First-principles data

MACE-MPA-0 (machine-learned potential) run on MgGa2SiO6 in #146 finished: formation enthalpy = -2.41 eV atom⁻¹
DFT (r2SCAN) run on Au4GeBi2S in #139 finished: ρ = 12.61 g/cc, average distance from each atom to its closest neighbor = 2.742 Å, a = 7.486 Å, c = 6.158 Å, mean bond length between the Au site and its 4 nearest neighbours = 2.854 Å
DFT (r2SCAN) run on Hf3TaC4 in #139 finished: resistivity ρ at 300 K = 15.1 micro-ohm cm
AM05 run on SrLiO2 in #123, at the lattice parameters of SrAgO2 finished: theoretical band gap Eg = 0.00 eV